Computed values

Within r2SCAN + harmonic transition-state theory, a Si dangling bond (backed by three O) near the interface of nitrided SiO2 on Si0.75Ge0.25(110) strained to Si (6.1 Å into the amorphous SiO2 from interface 1, total charge 0, reaction: Si• + HF → Si-F + H) (remark: one path at one site in one model; the released atom ends up bonded, not free; the reactants have a lower arrangement; only H's modes are counted; no tunnelling; not checked against measurements) is found to have a H/D KIE for the forward step at 125 °C of 4.1 and a H/D KIE for the forward step at 400 °C of 2.5.
Within r2SCAN + harmonic transition-state theory, a Ge dangling bond (backed by two Si and one Ge) near the interface of SiO2 on relaxed Si0.5Ge0.5(001) (0.5 Å into the Si0.5Ge0.5 from interface 2, total charge 0, reaction: Ge-H → bare Ge + H on a nearby anion) (remark: one path at one site in one model; only H's modes are counted, with one too many at the saddle; no tunnelling; the same calculation in HSE06 missed its lab check) is found to have a H/D KIE for the forward step at 125 °C of 1.3 and a H/D KIE for the forward step at 400 °C of 1.2.